Formula  System  Method  Remark  Core-level Ru 3d5/2 binding energy (from the Fermi level, calibrated to one measured line) [eV]  Core-level Ru 3d5/2 binding-energy shift (relative to the substrate's own line) [eV]
(2×2)-O/Ru(0001) (0.25 ML, hcp hollow)  surface Ru atom (bonded to 9 Ru, and to I of the adsorbate; 1.2 Å below the adsorbate-free surface's top heavy atom; one of 3 alike) beside intact adsorbed SiI4, adsorption density 0.99 nm⁻²  PBEsol ΔSCF on r²SCAN+rVV10 geometries  its lab check passed, but had no case like this; at best metastable, as a reacted form is lower  279.68  -0.31